DFT results

Q: What does the study of doping limits (r²SCAN+rVV10, against HSE06's band edges) give for BSe (P3̄m1)?
A: The p-type doping limit relative to the valence band maximum is -1.85 eV and the n-type Fermi-level limit below E_C is 0.12 eV.

Q: What does the study of doping limits (r²SCAN, against HSE06's band edges) give for CdZnSn₂O₆ (P1̄)?
A: The p-type doping limit relative to the valence band maximum is 1.72 eV and the n-type Fermi-level limit below E_C is -1.17 eV.

Q: What does the study of doping limits (r²SCAN, against HSE06's band edges) give for CdGeAs2 (Pna21)?
A: The p-type doping limit relative to the valence band maximum is -0.32 eV and the n-type Fermi-level limit below E_C is -0.46 eV.

Q: What does the study of doping limits (r²SCAN, against HSE06's band edges) give for pyrite-type SnO₂ (Pa3̄)?
A: The p-type doping limit relative to the valence band maximum is 1.31 eV and the n-type Fermi-level limit below E_C is -2.32 eV.

Q: What does the study of doping limits (r²SCAN+rVV10, against HSE06's band edges) give for K₂MgSe₂ (Ibam)?
A: The p-type doping limit relative to the valence band maximum is 0.11 eV, the n-type Fermi-level limit below E_C is -0.14 eV and the larger of the n-type and p-type doping limits is 0.11 eV.

Task: estimate the the study of doping limits (r²SCAN+rVV10, against HSE06's band edges) result for HgZnBeTe₃ (C222₁).
Answer: p-type doping limit relative to the valence band maximum -0.55 eV and n-type Fermi-level limit below E_C 0.77 eV

Task: estimate the the study of doping limits (r²SCAN+rVV10, against HSE06's band edges) result for RbTaW₆S₁₄ (P6̄).
Answer: p-type doping limit relative to the valence band maximum 1.25 eV, n-type Fermi-level limit below E_C 1.00 eV and minimum of the electron and hole doping limits 1.00 eV

Q: What does the study of doping limits (r²SCAN, against HSE06's band edges) give for InGaAl2P4 (Pmn21)?
A: The p-type doping limit relative to the valence band maximum is -0.42 eV, the n-type Fermi-level limit below E_C is -0.37 eV and the larger of the n-type and p-type doping limits is -0.37 eV.

Q: What does the study of doping limits (r²SCAN, against HSE06's band edges) give for Li₄Ba₃SrAs₄ (P3̄m1)?
A: The p-type doping limit relative to the valence band maximum is -0.46 eV and the n-type Fermi-level limit below E_C is -0.25 eV.

Task: estimate the the study of doping limits (r²SCAN+rVV10, against HSE06's band edges) result for Mg₂GeSe₄ (I4̄).
Answer: p-type doping limit relative to the valence band maximum 0.68 eV, n-type Fermi-level limit below E_C 0.33 eV and minimum of the electron and hole doping limits 0.33 eV

Q: What does the study of doping limits (r²SCAN, against HSE06's band edges) give for NbRuBi (F4̄3m)?
A: The p-type doping limit relative to the valence band maximum is 0.02 eV and the n-type Fermi-level limit below E_C is -0.03 eV.

Task: estimate the the study of doping limits (r²SCAN, against HSE06's band edges) result for Ge₃Si (P3m1).
Answer: p-type doping limit relative to the valence band maximum -1.68 eV and n-type Fermi-level limit below E_C -0.64 eV

Task: estimate the the study of doping limits (r²SCAN, against HSE06's band edges) result for In₂O₂(CO₃) (Pbam).
Answer: p-type doping limit relative to the valence band maximum 1.53 eV

Task: estimate the the study of doping limits (r²SCAN, against HSE06's band edges) result for CsPt₂Se₃ (R3̄m).
Answer: p-type doping limit relative to the valence band maximum -0.37 eV and n-type Fermi-level limit below E_C -0.26 eV

Task: estimate the the study of doping limits (r²SCAN+rVV10, against HSE06's band edges) result for CdSb₂O₆ (P321).
Answer: p-type doping limit relative to the valence band maximum 1.72 eV and n-type Fermi-level limit below E_C -1.43 eV

Q: What does the study of doping limits (r²SCAN, against HSE06's band edges) give for SrCaSeS (R3m)?
A: The p-type doping limit relative to the valence band maximum is -0.39 eV, the n-type Fermi-level limit below E_C is -1.25 eV and the larger of the n-type and p-type doping limits is -0.39 eV.